Calculated properties

* Cmcm LaRh(010) on I-42d CuPN2(101): r2SCAN+rVV10 with HSE06 band edges (remark: this method failed a lab check: a barrier's change between two metals on one substrate) n-SBH 1.85 eV, p-SBH 1.44 eV
* ReB2/SiGe(100) Schottky junction: r2SCAN with HSE06 band edges (remark: this method failed its lab check) n-SBH 0.72 eV, p-SBH 0.31 eV
* monolayer MoSe2 on Ti(11-20): r2SCAN+rVV10 with HSE06 band edges (remark: the sheet didn't stay whole; this method failed a lab check: a barrier's change between two contacts, against spectra) n-SBH 0.999 eV, p-SBH 0.806 eV
* CoGa3 on α-Ga2O3(0001): r2SCAN with HSE06 band edges (remark: this method failed its lab check) n-SBH 1.02 eV, p-SBH 3.60 eV
* Ni2In3 on AlGaN2(000-1): r2SCAN with HSE06 band edges (remark: this method failed its lab check) n-SBH 2.54 eV, p-SBH 1.65 eV
* P6_3/mmc C(0001) on P4_2/m La2Pd2O5(100): r2SCAN+rVV10 with HSE06 band edges (remark: this method failed a lab check: a barrier's change between two metals on one substrate) n-SBH 1.93 eV, p-SBH 0.93 eV
* Fm-3m PtSn2(111) on I-42d MgSiAs2(100): r2SCAN+rVV10 with HSE06 band edges (remark: this method failed a lab check: a barrier's change between two metals on one substrate) n-SBH 1.02 eV, p-SBH 0.73 eV
* Pm-3m TiRu(110) on R-3m KDyS2(10-14): r2SCAN+rVV10 with HSE06 band edges (remark: this method failed a lab check: a barrier's change between two metals on one substrate; 4f levels left out) n-SBH 0.52 eV, p-SBH 2.65 eV